DFT-PBE gives HfNbZrTiO8 (I-4) a maximum atom-resolved spin moment of 0.396 Bohr magnetons.